Calculated properties

With DD-r²SCAN, we obtain for Re on Hf's site in monoclinic HfO2 in P21/c (net spin 3 μB at charge -2 and 2 μB at charge -3, in a metastable form at charge -3) (remark: one charge is never the lowest (negative U); the spin is unsure) a configuration coordinate displacement ΔQ for the -2/-3 transition of 3.22 amu^½ Å and a max. atomic displacement, -2/-3 of 0.18 angstrom.
Calculations on Fe_Ga in GaN (M_tot = 5 μ_B at q = 0, M_tot = 4 μ_B at q = -1) with r2SCAN (remark: one charge would lose its carrier to a band; this level is far from its measurements) yield a configuration coordinate displacement ΔQ for the 0/-1 transition of 0.83 amu^½ Å and a max. atomic displacement, 0/-1 of 0.07 angstrom.
Calculations on the v_Si–v_O complex in low quartz (SiO2) (total magnetic moment 0 μB for q = +2 and 1 μB for q = +1, metastable configuration at q = +1) with HSE06 (remark: one charge is never the lowest (negative U); an unsure charge correction) yield a configuration coordinate displacement ΔQ for the +2/+1 transition of 3.46 amu^½ Å and a max. atomic displacement, +2/+1 of 0.49 angstrom.
Calculations on v_B in zinc-blende BAs (M_tot = 2 μ_B at q = -1, M_tot = 1 μ_B at q = -2) with r2SCAN (remark: the spin is unsure) yield a configuration coordinate displacement ΔQ for the -1/-2 transition of 1.31 amu^½ Å and a max. atomic displacement, -1/-2 of 0.06 angstrom.